Calculated properties

Crystal; Space group; Method; Result
tetragonal BaSe₃; P4̄2₁m; diffusion Monte Carlo on cohesion (with LDA's fixed nodes, against r2SCAN); DMC correction to the cohesive energy -0.05 eV per atom
tetragonal Hf₅Mo₂Co₈Al₅; I4/mmm; r²SCAN; ΔE_f -0.42 eV per atom
monoclinic Ta₅C₃; C2/m; r²SCAN; ΔE_f -0.71 eV per atom
trigonal SrW₃; P3̄m1; r²SCAN; V/N 26.9 Å³/atom
Ag2NbO3; P21/c; r2SCAN+rVV10; V/N 13.9 Å³/atom
orthorhombic VPtSi; Pnma; LDA; net magnetic moment μ 0.00 μB per atom
trigonal PbHg₂F₆; P321; GW (G₀W₀@r2SCAN); computed band gap 3.73 eV
monoclinic W₂MoN₅; Cm; r²SCAN; ΔE_f -0.50 eV per atom